Simulation summary

LaPtGe (I41md) by PBEsol → formation energy per atom -1.09 eV atom⁻¹
trigonal LaIn5(BO3)6 (P-3, No. 147) by r2SCAN → formation energy per atom -2.45 eV atom⁻¹
monoclinic Sr2Si3O8 (P21/c, No. 14) by r2SCAN → formation energy per atom -3.17 eV atom⁻¹
cubic Nb15CrC16 (Im-3m, No. 229) by r2SCAN → formation energy per atom -0.58 eV atom⁻¹
tetragonal NbO(PO4) (P4/n, No. 85) by r2SCAN → formation energy per atom -2.69 eV atom⁻¹
rhombohedral HfZn (R-3m, No. 166) by r2SCAN → formation energy per atom -0.23 eV atom⁻¹
orthorhombic Hf2TiO6 (P212121, No. 19) by HSE06 → formation energy per atom -3.42 eV atom⁻¹
tetragonal SnGeO4 (P-421m, No. 113) by r2SCAN → formation energy per atom -1.80 eV atom⁻¹
Zr2S (P4/nmm) by r2SCAN+rVV10 → formation energy per atom -1.20 eV atom⁻¹
tetragonal ZrTi4N5 (I4/m, No. 87) by PBEsol → formation energy per atom -1.88 eV atom⁻¹
rhombohedral Sc2ZnSbBr (R-3m, No. 166), spin-unpolarized by r2SCAN → formation energy per atom -1.06 eV atom⁻¹
RbTiO(OH)3 (R-3) by HSE06 → formation energy per atom -1.89 eV atom⁻¹